We ran DFT-LDA on the sodium yttrium fluoride NaYF4 (space group R-3m) and found that its crystal density is 4.059 g/cm3, its mean nearest-neighbour (NN) spacing is 2.210 Å, its a-axis lattice constant is 3.822 Å, its length of lattice vector c is 18.23 Å and its mean distance d_avg of the 8 nearest atoms from the Y site is 2.230 Å. In the lab, NaYF4 (β, fluorite structure, Fm-3m) shows a density of 3.87 g/cm³ (298 K).

We ran GGA-PBE on C15 NaPt2 (space group Fd-3m) and found that its crystal density is 12.62 g/cm3, its mean nearest-neighbour (NN) spacing is 2.833 Å, its a-axis lattice constant is 7.576 Å and its mean distance d_avg of the 6 nearest atoms from the Pt site is 2.679 Å. When it is measured, a = 7.48 Å (C15 Cu2Mg type).

We ran GGA-PBEsol on In3PSb2 (space group I-4m2) and found that its crystal density is 5.465 g/cm3, its mean nearest-neighbour (NN) spacing is 2.703 Å, its a-axis lattice constant is 4.460 Å, its length of lattice vector c is 18.91 Å and its mean distance d_avg of the 4 nearest atoms from the In site is 2.733 Å.

We ran GGA-PBE on O8Si3Ti (space group Cmmm) and found that its crystal density is 3.378 g/cm3, its mean nearest-neighbour (NN) spacing is 1.742 Å, its a-axis lattice constant is 5.312 Å, its b-axis length is 10.20 Å, its length of lattice vector c is 4.720 Å and its mean distance d_avg of the 8 nearest atoms from the Si site is 2.216 Å.

We ran GGA-PBEsol on As2BeGe (space group R3m) and found that its crystal density is 4.905 g/cm3, its mean nearest-neighbour (NN) spacing is 2.293 Å, its a-axis lattice constant is 3.819 Å, its length of lattice vector c is 18.61 Å and its mean distance d_avg of the 4 nearest atoms from the Ge site is 2.447 Å.

When WCo3Si8 (space group Cmmm) is calculated with GGA-PBE, the crystal density is 5.858 g/cm3, the mean nearest-neighbour (NN) spacing is 2.333 Å, the a-axis lattice constant is 7.419 Å, the b-axis length is 12.28 Å, the length of lattice vector c is 3.642 Å and the mean distance d_avg of the 8 nearest atoms from the W site is 2.538 Å.

When Ag2MnSnS4 (space group I-42m) is calculated with GGA-PBEsol, the crystal density is 4.759 g/cm3, the mean nearest-neighbour (NN) spacing is 2.410 Å, the a-axis lattice constant is 5.565 Å, the length of lattice vector c is 11.66 Å and the mean distance d_avg of the 4 nearest atoms from the Ag site is 2.495 Å. As measured, Ag2MnSnS4 (orthorhombic) has a density of 4.55 g/cm³ (calculated from X-ray cell).

When BInNSb (space group P3m1) is calculated with r²SCAN, the crystal density is 6.239 g/cm3, the mean nearest-neighbour (NN) spacing is 1.901 Å, the a-axis lattice constant is 3.620 Å, the length of lattice vector c is 6.129 Å and the mean distance d_avg of the 3 nearest atoms from the Sb site is 2.308 Å.